Computed values

tetragonal ThSr2Si4O12 (space group P4/nbm) by HSE06 => calculated direct band gap 6.41 eV, calculated E_g^SOC 6.41 eV
tetragonal BeCu2GeSe4 (space group I-42m) by HSE06 => calculated direct band gap 0.78 eV, calculated E_g^SOC 0.63 eV
δ-Y2Si2O7 (space group Pnma) by HSE06 => calculated direct band gap 7.02 eV
monoclinic RbTh2As3O12 (space group C2/c) by HSE06 => calculated direct band gap 6.19 eV
tetragonal Al5KO2N4 (space group I-4m2) by HSE06 => calculated direct band gap 5.08 eV
LiCu3HfTe4 (space group P-43m) by HSE06 => calculated direct band gap 2.67 eV
orthorhombic InNaGeSe4 (space group Pnma) by HSE06 => calculated direct band gap 2.30 eV, calculated E_g^SOC 2.26 eV
tetragonal ordered Cs0.5Rb0.5MgP (space group P4/nmm) by HSE06 => calculated direct band gap 2.14 eV, calculated E_g^SOC 2.11 eV
monoclinic Lu3TbBr6 (space group P2/m) by HSE06 (remark: 4f levels left out) => calculated direct band gap 1.24 eV
rhombohedral LiSbO3 (space group R3c) by HSE06 => calculated direct band gap 3.89 eV, calculated E_g^SOC 3.78 eV
trigonal Sr10O26P6 (space group P-3) by HSE06 => calculated direct band gap 4.64 eV
hexagonal AlCdLiF6 (space group P6322) by vdW-DF-cx => calculated direct band gap 5.28 eV